Simulation summary

[DFT-PBE] O2 Sn1 in I-42d (remark: doubtful: it includes the strain energy of another functional's geometry): E_f = -1.24 eV atom⁻¹; vs experiment: O2 Sn1 (tetragonal, P42/mnm): formation enthalpy = -580.7 kJ/mol (298 K)
[DFT-PBE] S1 Se1 Zn2 in P3m1: calculated band gap Eg = 1.60 eV